DFT results

H-covered Si₀.₅Ge₀.₅(001)-2×1, coherently strained to Si (−2.0% in-plane strain), reaction SiCl2(g) + H* → SiHCl2* (insertion in a surface bond) at a surface Si atom, 2.36 nm² surface cell by transition-state theory on rev-vdW-DF2//r2SCAN+rVV10 (remark: not checked against measurements; one random arrangement of the alloy) => log10 of the rate of crossing the barrier in s⁻¹ (from the gas at 1 Torr, per free site, 400 °C) 0.0, log10 of the rate of crossing the barrier in s⁻¹ (from the gas at 1 Torr, per free site, 600 °C) 0.4, log10 of the rate of crossing the barrier in s⁻¹ (from the gas at 1 Torr, per free site, 800 °C) 0.6, log10 of the rate of crossing the barrier in s⁻¹ (from the gas at 1 Torr, per free site, 1000 °C) 0.8, log10 of the rate constant of crossing the barrier in s⁻¹ (from the adsorbed state, 400 °C) 7.3, log10 of the rate constant of crossing the barrier in s⁻¹ (from the adsorbed state, 600 °C) 8.4